Simulation summary

- pristine (111) facet of Ir, ordered monolayer of the thiol C12H23F3S (R-SH → RS* + ½ H2, R = 12,12,12-trifluorododecyl), molecules packed at 3.93 per nm², 1 to a cell: rev-vdW-DF2 (remark: not checked against measurements) substrate work function before coating 5.78 eV